## monoclinic Na2 O2 V1 (C2/m)
DFT-r2SCAN results
net spin moment: 0.03 Bohr magnetons per atom

## rhombohedral In2 S5 Zn2 (R3m)
r²SCAN+rVV10 results
net spin moment: 0.00 Bohr magnetons per atom

## tetragonal Ge1 Ir1 La1 Pt1 Sn1 (P4/nmm)
DFT-PBE results
formation energy per atom: -0.78 eV/atom

## triclinic Ba2 P2 S5 Te1 (P-1)
DFT-HSE06 results
calculated minimum direct energy gap: 2.82 eV

## cubic As6 Lu4 Pt7 (Im-3m)
DFT-r2SCAN results
density: 13.72 g/cc
cohesive energy (E_coh): 5.22 eV/atom
Fermi-level density of states: 0.796 per eV per atom

## orthorhombic In1 Rb3 Sn4 (Cmcm)
DFT-r2SCAN results
net spin moment: 0.00 Bohr magnetons per atom

## tetragonal As2 Ba1 Mn1 Pd1 (P4/mmm)
DFT-r2SCAN results
atomic volume: 23.1 A^3/atom

## tetragonal Bi2 O4 Pb2 Te1 (I4/mmm)
DFT-HSE06 results
formation energy per atom: -0.92 eV/atom

## monoclinic Ag2 S4 Se1 (C2)
DFT-PBE results
calculated VBM–CBM gap: 1.07 eV

## orthorhombic H7 Mg2 Mn1 (Fmm2)
DFT-PBE results
net spin moment: 0.00 Bohr magnetons per atom

## triclinic Br2O3 (dibromine trioxide) (P1)
r²SCAN+rVV10 results
density: 3.38 g/cc
energy relative to competing phases: 335 meV per atom
cohesive energy (E_coh): 2.00 eV/atom

## rhombohedral Ba2 Cl1 Ir1 (R-3m)
r²SCAN+rVV10 results
net spin moment: 0.00 Bohr magnetons per atom

## cubic Ce3 Te1 (Pm-3m)
DFT-PBE results
atomic volume: 26.6 A^3/atom

## cubic Au2 In3 Sb1 (Pn-3m)
DFT-r2SCAN results
formation energy per atom: -0.20 eV/atom

## tetragonal Ba2 H2 Pt1 (I4/mmm)
DFT-r2SCAN results
density: 6.81 g/cc
energy relative to competing phases: 99 meV per atom
cohesive energy (E_coh): 3.53 eV/atom

## rhombohedral Cs1 Cu3 K2 P2 (R-3m)
DFT-r2SCAN results
density: 3.92 g/cc
energy relative to competing phases: -19 meV per atom
cohesive energy (E_coh): 3.03 eV/atom

## cubic Mn7 O12 (Im-3)
r²SCAN+U results
density: 5.03 g/cc
energy relative to competing phases: 41 meV per atom
Fermi-level density of states: 0.22 per eV per atom

## monoclinic Cu1 La2 O6 Tc1 (P2_1/c)
r²SCAN+rVV10 results
maximum magnetic moment on an individual atom: 1.57 μ_B
saturation magnetisation μ_0M_s: 0.00 T
energy advantage of parallel spin alignment over the best alternative arrangement: -121 meV per magnetic atom

## trigonal H3 N1 Th2 (P-3m1)
DFT-r2SCAN results
density: 10.73 g/cc
energy relative to competing phases: 90 meV per atom
cohesive energy (E_coh): 4.87 eV/atom
Fermi-level density of states: 0.15 per eV per atom

## SrCrHO2 (P4/mmm)
DFT-PBE results
calculated VBM–CBM gap: 0.00 eV

## NaOH (P21/m)
r²SCAN+rVV10 results
density: 2.28 g/cc
cohesive energy (E_coh): 3.57 eV/atom
experiment: NaOH (Cmcm): density 2.03 g/cm³, cohesive energy 999.75 kJ/mol (enthalpy of atomisation at 298.15 K)

## rhombohedral Fe1 Ge4 Mn3 (R3)
DFT-PBE results
maximum magnetic moment on an individual atom: 2.05 μ_B
saturation magnetisation μ_0M_s: 0.79 T
abs(P(EF)): 60 %
energy advantage of parallel spin alignment over the best alternative arrangement: 49 meV per magnetic atom

## monoclinic LiAs (lithium monoarsenide) (P2_1/c)
AFQMC on cohesion (with the RPA's size correction) results
cohesive energy from auxiliary-field quantum Monte Carlo: 2.85 eV/atom
ratio of the correlation contribution to the total cohesive energy: 53 %

## trigonal Li1 Lu1 Se1 Te1 (P-3m1)
r²SCAN+rVV10 results
density: 6.58 g/cc
energy relative to competing phases: 39 meV per atom
cohesive energy (E_coh): 4.50 eV/atom

## CaRh2SiB (Cmcm)
DFT-r2SCAN results
density: 6.07 g/cc
cohesive energy (E_coh): 5.49 eV/atom
Fermi-level density of states: 0.363 per eV per atom

## Y3BiS6 (P21/m)
r²SCAN+D4 results
net spin moment: 0.00 Bohr magnetons per atom

## monoclinic Au3 Bi1 I6 (C2/m)
r²SCAN+rVV10 results
atomic volume: 36.7 A^3/atom

## Li2SrGe (Pmmn)
DFT-r2SCAN results
formation energy per atom: -0.49 eV/atom

## hexagonal C3 Ca3 Ir1 N3 (P6_3/m)
DFT-HSE06 results
calculated VBM–CBM gap: 1.43 eV

## BeMo2O2(P2O7)2 (P-421c)
r²SCAN+U results
net spin moment: 0.00 Bohr magnetons per atom

## rhombohedral B2 Ho2 Ir5 (R-3m)
DFT-PBE results
atomic volume: 15.1 A^3/atom

## La2CrReO8 (P-1)
DFT-r2SCAN results
formation energy per atom: -2.68 eV/atom